{"formula": "AlEt3 adsorbed on bare In0.5Ga0.5As(110)", "case": "adsorbed as the whole molecule, 0.69 per square nanometre", "xc": "ωB97M-V//r2SCAN+rVV10", "remark": "the same calculation in r2SCAN+rVV10 missed its lab check; the alloy is an ordered stand-in; counts from the monomer, though the vapour can be largely dimers", "electronic adsorption energy ΔE_ads, exothermic negative [eV]": -1.62}
{"formula": "MoH2Cp2 adsorbed on Mo(111)", "xc": "rev-vdW-DF2", "remark": "this method missed its lab check; an adsorbate's ring lies on the surface, and has nearly left its metal; some starts fell apart, so it may be short-lived", "adsorbate binding energy (negative = attractive) [eV]": -5.24, "formation energy, ΔE_form, using solid Mo, CH4 gas and H2 gas as references [eV]": 6.55}
{"formula": "GeCl4 at the mono-H-terminated Si(111) surface, one H per topmost Si", "case": "adsorbed as the whole molecule, 0.87 per square nanometre", "xc": "RPBE-D3//r2SCAN+rVV10", "remark": "not checked against measurements", "electronic adsorption energy ΔE_ads, exothermic negative [eV]": -0.30}
{"formula": "AlEt3 adsorbed on hydroxylated bixbyite Y2O3(111), with 3.1 bridging OH per nm²", "case": "adsorbed as the whole molecule, 0.52 per square nanometre", "xc": "rev-vdW-DF2//r2SCAN+rVV10", "remark": "not checked against measurements; counts from the monomer, though the vapour can be largely dimers", "electronic adsorption energy ΔE_ads, exothermic negative [eV]": -2.45}
{"formula": "BH3 adsorbed on a (211) rhodium surface already carrying 1.7 acetylacetonate groups per square nanometer", "case": "1.78 nm² cell, acac: acetylacetonate", "xc": "r2SCAN+rVV10//rev-vdW-DF2", "remark": "the same calculation in rev-vdW-DF2 missed its lab check on clean surfaces; the slab's lower magnetic state isn't used", "adsorbate binding energy (negative = attractive) [eV]": -3.02}
{"formula": "atomic Cl adsorbed on Ru/Si-terminated CsCl-type RuSi(110) precovered with 6.2 CO per nm²", "case": "0.97 nm² cell", "xc": "rev-vdW-DF2", "remark": "this method missed its lab check on clean surfaces; the surface itself rearranges", "adsorbate binding energy (negative = attractive) [eV]": -3.01, "change in adsorbate binding energy from the clean surface (positive = weakened, negative = strengthened) [eV]": 0.03}
{"formula": "acetic acid adsorbed on GaN(0001), with three F for every four top Ga atoms", "case": "adsorbed as the whole molecule, 0.95 per square nanometre", "xc": "rev-vdW-DF2//r2SCAN+rVV10", "remark": "not checked against measurements; the slab has an unscreened polarization field; a bond of the surface opens", "electronic adsorption energy ΔE_ads, exothermic negative [eV]": -1.89}
{"formula": "Cl-precovered Ir(111) (7.8 Cl per nm²) with adsorbed N2", "case": "simulation cell of 1.03 nm² in the surface plane", "xc": "r2SCAN+rVV10//rev-vdW-DF2", "remark": "the same calculation in rev-vdW-DF2 missed its lab check on clean surfaces; the layer rearranges into a higher form than its reference, and a lower one may exist; the search may have missed a lower arrangement of the layer", "adsorbate binding energy (negative = attractive) [eV]": -0.42, "change in adsorbate binding energy from the clean surface (positive = weakened, negative = strengthened) [eV]": 0.36}
{"formula": "SiHMe3 adsorbed on bare rutile SnO2(110)", "case": "adsorbed as the whole molecule, 0.78 per square nanometre", "xc": "HSE06-D3//r2SCAN+rVV10", "remark": "not checked against measurements; depends on the slab's thickness; at best metastable, as a reacted form is lower in r2SCAN+rVV10", "electronic adsorption energy ΔE_ads, exothermic negative [eV]": -1.42}
{"formula": "NiCp(NO) adsorbed on Ni-terminated δ-Ni2Si(100) (axes b < a < c) precovered with 7.6 H per nm²", "case": "simulation cell of 1.05 nm² in the surface plane", "xc": "rev-vdW-DF2", "remark": "this method missed its lab check on clean surfaces; the layer rearranges into a higher form than its reference, and a lower one may exist", "adsorbate binding energy (negative = attractive) [eV]": -2.35}
{"formula": "HfCp(NMe2)3 adsorbed on aminated monoclinic HfO2(001), with 3.8 bridging NH2 and 3.8 bridging OH per nm²", "case": "adsorbed as the whole molecule, 0.95 per square nanometre", "xc": "RPBE-D3//r2SCAN+rVV10", "remark": "not checked against measurements; the surface is metastable, as it has a lower form", "electronic adsorption energy ΔE_ads, exothermic negative [eV]": -1.15}